DFT results

compound  system  theory  remark  Ir-N distance in the transition state (breaking bond) [Å]  magnitude of the transition state's imaginary frequency (rigid slab) [cm-1]  net Bader charge on the adsorbate in the transition state [e]  zero-point correction to the forward barrier [eV]
reaction Ir(Me-amd)(CO)2* → Ir(CO)2* + Me-amd* on Ir(111) precovered with 7.4 O per nm²  1.61 nm² cell, Me-amd: N,N'-dimethylacetamidinate  rev-vdW-DF2  DFT didn't follow the whole path  2.15  96  0.18  -0.02